formula  symmetry  case  functional  remark  energy of substitution [eV]
ZrTa₃Nb₄  P4/mmm  point defect Na(Zr), on 1 of 4 sublattice sites  r²SCAN+SOC  doubtful: it includes the strain energy of another functional's geometry  2.61
SnSi4  C2/c  As substituting for Si (site 2 of 4), 1 in 24  r²SCAN  doubtful  0.17
Y₃Ag₃SnSe₈  R-3m  point defect Pb(Ag), on 1 of 6 sublattice sites  r²SCAN  -  -0.86
YPtSi  Pnma  Hf substituting for Y, 1 in 8  optB88-vdW  doubtful: it includes the strain energy of another functional's geometry  0.66
CsRbMgSn  Amm2  point defect P(Sn) (site 1 of 2), on 1 of 8 sublattice sites  TM  doubtful: it includes the strain energy of another functional's geometry  -0.45
alpha-NbPd₃  -  point defect Re(Nb), on 1 of 9 sublattice sites  MACE-MPA-0 (machine-learned potential)  -  2.35
MgScAu₂Si₂  Amm2  point defect Al(Si), on 1 of 8 sublattice sites  HSE06  -  0.17
Fe₅Al₈  I-43m  point defect Tl(Al) (12-fold site), on 1 of 16 sublattice sites  MACE-MPA-0 (machine-learned potential)  -  2.53
Ti₃AuH₃  Pm-3n  point defect Bi(Ti), on 1 of 12 sublattice sites  PET-OMAD-S (machine-learned potential)  -  2.72
Cu₂C₃S₃  P-1  point defect Ag(Cu) (site 3 of 3), on 1 of 8 sublattice sites  PBEsol  -  0.29
In₄As₃Sb  P-4m2  point defect Sn(As) (site 2 of 2), on 1 of 12 sublattice sites  PET-OMat-S (machine-learned potential)  -  1.04
Ni6AgS8  R-3  Se substituting for S (next to 1 Ag and 3 Ni), 1 in 16  PBEsol  -  0.31
A15 Mo₃Ge  -  point defect Ta(Ge), on 1 of 8 sublattice sites  r²SCAN  -  0.97
Ti₆Al₂N  P-3m1  point defect Zn(Al), on 1 of 6 sublattice sites  HSE06  -  0.77
romarchite (tin monoxide)  -  point defect Br(O), on 1 of 16 sublattice sites  r²SCAN  doubtful: it includes the strain energy of another functional's geometry  4.13
Hf₅Ir₃  P6₃/mcm  point defect Ti(Hf) (8-fold site), on 1 of 20 sublattice sites  MACE-MPA-0 (machine-learned potential)  -  -0.22
Au₂Cu₄Sn₃Bi₃  P3m1  point defect Pt(Au) (next to 6 Bi and 2 Cu), on 1 of 6 sublattice sites  PBEsol  doubtful  -0.57
Zr3Ta4C7  C2/m  Sc substituting for Zr (site 1 of 2), 1 in 9  optB88-vdW  doubtful: it includes the strain energy of another functional's geometry  -0.07
ZrNi2Si2  I4/mmm  Sn substituting for Si, 1 in 10  r²SCAN+rVV10+SOC  -  1.96
MgLaRhSi2  I-4m2  Sn substituting for Si, 1 in 10  HSE06  -  0.53
Ti₂MoAlC₂  P6₃mc  point defect Ga(Al), on 1 of 8 sublattice sites  HSE06  -  -0.01
4H-tin disulfide  -  point defect Pt(Sn), on 1 of 8 sublattice sites  rVV10  -  -0.10
Pd₆SiSb₂  P31m  point defect Bi(Sb), on 1 of 12 sublattice sites  HSE06  -  0.52
Y₃AlC₃  Pmma  point defect Cd(Al), on 1 of 4 sublattice sites  PBEsol  -  0.63
Zr₄GaN₂S  P-6m2  point defect Hf(Zr) (site 2 of 2), on 1 of 16 sublattice sites  optB88-vdW  doubtful: it includes the strain energy of another functional's geometry  -0.05
TiTa₃Mo₄  P4/mmm  point defect Zr(Ta) (site 2 of 3), on 1 of 12 sublattice sites  HSE06  -  0.97
Ca₂MnPd₃As₄  P-4m2  point defect Zr(Ca), on 1 of 8 sublattice sites  PET-OMat-S (machine-learned potential)  -  1.02
KNaLaNbO₅  P4/nmm  point defect Ru(Nb), on 1 of 4 sublattice sites  optPBE-vdW  doubtful: it includes the strain energy of another functional's geometry  7.37
C54-titanium disilicide  -  point defect Ru(Si), on 1 of 24 sublattice sites  PET-OMat-S (machine-learned potential)  -  0.93
Sr₂Ag₄Zn₃In  C222  point defect Hg(Zn) (8-fold site), on 1 of 9 sublattice sites  PET-OMat-S (machine-learned potential)  -  -0.21
HfNi₂B₂  I4/mmm  point defect Ti(Hf), on 1 of 5 sublattice sites  PBEsol  -  0.38
scrutinyite (lead dioxide)  -  point defect P(O), on 1 of 16 sublattice sites  LDA  -  2.56